compound  functional  remark  theoretical band gap excluding tail states [eV]
amorphous Sb10Si6S84  DFT-HSE06  a learned potential made the glass; the network and its density may be an artifact of the potential  2.952
non-crystalline Sb0.15Se0.748S0.102  DFT-HSE06  a learned potential made the glass; the network and its density may be an artifact of the potential  2.118
non-crystalline As0.13Sb0.2Se0.67  r2SCAN+D3  a learned potential made the glass; the network and its density may be an artifact of the potential  1.623
amorphous As16Sb13S59.6Te11.4  DFT-HSE06  a learned potential made the glass; the network and its density may be an artifact of the potential  2.147
amorphous Sb12Si9Se79  r2SCAN+D3  a learned potential made the glass; the network and its density may be an artifact of the potential  1.722
non-crystalline Si0.06Sb0.23Se0.71  DFT-HSE06  a learned potential made the glass; the network and its density may be an artifact of the potential  2.165
non-crystalline As0.1Sb0.09Se0.81  DFT-HSE06  a learned potential made the glass; the network and its density may be an artifact of the potential  2.153
non-crystalline Sb0.16Te0.134Se0.706  DFT-HSE06  a learned potential made the glass; the network and its density may be an artifact of the potential  1.861